Computed values

According to r2SCAN meta-GGA, CdZnTe2 [P-4m2] has a mean atomic volume of 31.8 A^3/atom.

At the r²SCAN+rVV10 level, monoclinic Ru2CoNiSi8 [P2/m, monoclinic] (at 6 gigapascals) shows a N(E) within ~0.4 eV of EF of 0.347 states/eV per atom.